| Formula | Theory | Remark | Reaction threshold energy from thermochemistry at 0 K [eV] |
|---|---|---|---|
| gas-phase dissociative ionization e⁻ + Se(NMe2)(OH) → Se(NMe2)⁺ + OH + 2 e⁻ | PBE0-D3(BJ)//ωB97X-D3(BJ) | not checked against measurements | 10.29 |
| gas-phase ion-pair formation e⁻ + AlMe2(AsH3) → AlMe(AsH3)⁺ + CH3⁻ + e⁻ | B2GP-PLYP-D3(BJ)//ωB97X-D3(BJ) | not checked against measurements | 8.74 |
| the gas-phase dissociative electron attachment e⁻ + BF(NH2)2 → BF(NH2) + NH2⁻ | ωB97M-V//ωB97X-D3(BJ) | not checked against measurements | 4.97 |
| the gas-phase dissociative electron attachment e⁻ + AlMe2(CF3) → AlMe2⁻ + CF3 | r2SCAN-D4//ωB97X-D3(BJ) | not checked against measurements | 2.54 |